crystal; system; functional; remark; result
bilayer of a-HfO2 on top of a-Al2O3; mean line of the regular Al atoms inside the amorphous Al2O3 in a stack; PBEsol on HSE06 geometries; "one small model of the interface; the frozen core made Al's shifts 12% off in test molecules"; standard deviation of the site-resolved initial-state Al 2p XPS shifts 0.25 eV
Mo at the Rh(111)/α-quartz SiO2(0001) coincidence interface with O-terminated SiO2; areal solute density 1/0.81 nm⁻², commensurate 13:4 surface cells, θ = 13.9°, ε(SiO2) = -1.5%, -1.5%; RPBE; "the same calculation in r2SCAN missed its lab check; an idealized interface, with no sites tried inside the SiO2; the fracture surfaces are metastable; the bare oxygen-rich face may have a lower form"; ΔW_sep per solute atom (Rice-Wang), solute on the Rh fracture surface, negative for embrittlement 0.86 eV
In-Ga-Zn oxide (amorphous, 1:1:2 metal atomic ratio); "Ga atom (bonded to 4 O; 2.71 Å from the defect) at interstitial H (charge -1; as a hydroxyl; nearest metals Zn at 2.4 Å, Ga at 2.6 Å, Ga at 2.7 Å, Zn at 3.0 Å and Ga at 3.0 Å)"; DFT (r2SCAN); "such values missed their lab check; a learned potential made the glass; metals trap two of the electrons, and in HSE06 such forms are almost never as stable as charge +1"; "gallium-71 quadrupolar coupling C_Q -10.6 MHz; asymmetry parameter of the nuclear quadrupole interaction 0.82"
(2×1)-O/W(110) with 1/2 ML of O at 3-fold sites; "reaction SiMe3(NMe2) → C5H14NSi* + H* (by C-H scission, on the surface's metal atoms; SiMe3(NMe2) = (dimethylamino)trimethylsilane), 1.13 nm² periodic slab model"; optB88-vdW//r2SCAN+rVV10; "r2SCAN+rVV10 missed its lab check on barriers; a lower path may exist"; "activation energy E_a referenced to the adsorbed state 0.38 eV; apparent activation energy relative to the separated reactants -0.52 eV"
gas-phase reaction CoI → Co + I; -; PBE0-D3(BJ); spin-orbit coupling is treated only roughly; "Co-L bond length in the reactant (L = leaving ligand, bound through I) 2.386 Å; sum of Wiberg-Mayer bond orders to the leaving ligand 0.86; relaxed force constant of the bond that breaks 164 N/m; net charge on the dissociating ligand in the undissociated reactant from Bader analysis -0.45 e; vertical electronic dissociation energy (unrelaxed fragments) 277 kJ mol⁻¹"
loss of one H atom from adsorbed NH2 to the surface, forming NH* and H*, on Si-terminated NiSi2(111); -; harmonic transition-state theory on r2SCAN+rVV10//rev-vdW-DF2; the same calculation in rev-vdW-DF2 missed its lab check on barriers; "log10 of the forward rate coefficient in s⁻¹ at 200 °C -5.1; log10 of the forward rate coefficient in s⁻¹ at 300 °C -2.1; log10 of the forward rate coefficient in s⁻¹ at 400 °C 0.0; log10 of the reverse rate constant in s⁻¹ at 300 °C, per site at unit coverages 7.5"
short-circuited TiN(111)/Hf0.5Zr0.5O2(001)/TiN(111) capacitor with a polar Pca2_1 film and Ti-terminated electrodes; 8 cation planes thick, ordered alloy, rock-salt TiN strained to fit the film, abrupt single-domain model, polarization counted from cubic fluorite, with 1/2 F added for each outermost cation at its top interface; PBEsol on r2SCAN+rVV10 geometries; "not checked against measurements; sensitive to spin"; shift in the average of the top and bottom electron barriers on switching the polarization from down to up 0.24 eV
product complex of the gas-phase protolysis Ru(EtCp)2 + HCl → Ru(EtCp)Cl + EtCpH; "singlet; EtCpH: 1-ethylcyclopentadiene"; r2SCAN-D4//ωB97X-D3(BJ); not checked against measurements; relative enthalpy ΔH at 298 K (isolated reactants taken as zero) 15.0 kJ mol⁻¹